First-principles data

C in Fd-3m, O on C's site, charge +2; HSE06 (remark: from a small supercell, whose images affect the defect strongly); O-C bond length (4 nearest C atoms): 1.64 Å; stretching force constant between oxygen and each of its 4 nearest carbon atoms: -5.8 eV/Å²
single gas-phase pair of neutral F and Tl atoms, lowest-energy state found, zero impact parameter, as a function of c.m. collision energy; scalar-relativistic MP2 (remark: not checked against measurements); r_min(E = 300 eV): 0.740 Å; r_min(E = 1000 eV): 0.521 Å; r_min(E = 3000 eV): 0.3528 Å
single gas-phase pair of neutral I and Xe atoms, lowest-energy state found, zero impact parameter, as a function of c.m. collision energy; scalar-relativistic r2SCAN (remark: not checked against measurements); r_min(E = 1 eV): 2.669 Å; r_min(E = 3 eV): 2.394 Å; r_min(E = 10 eV): 2.049 Å; r_min(E = 30 eV): 1.713 Å; r_min(E = 100 eV): 1.344 Å; r_min(E = 300 eV): 1.036 Å
bare W(110), reaction Hf(NO3)4 → HfN4O12* (with its ring open) at a full inhibitor layer of bis(dimethylamino)dimethylsilane (bound by SiMe2(NMe2)2 → SiC4H12N* + C2H6N*; 1.3 per nm²), 1.48 nm² cell; r2SCAN+rVV10 (remark: not checked against measurements; a product has no bond to the surface, and might desorb; other bonds change too); reaction energy before product desorption, relative to the separated reactants: -10.30 eV